CoPd3Cu2Sn6 (space group P-3m1) (uniaxial strain ε = -1% along [0001]) was studied in CHGNet 0.3.0 (machine-learned potential), where its E_strained − E_unstrained equals 0.308 meV atom⁻¹ and its uniaxial stress σ (positive in tension) equals -0.530 GPa.
LiDy3Cr2Co (space group Cmcm) was studied in DFT-PBE, where its formation energy per atom equals 0.24 eV atom⁻¹.
ordered Sn0.4Si0.6O2 (space group C2) was studied in DFT-r2SCAN, where its formation energy per atom equals -2.35 eV atom⁻¹.
Within DFT (LDA), ordered Si0.25Ge0.75 (space group P-6m2) is found to have a lowest ω_opt(Γ) (< 0 if imaginary) of 53.38 cm-1.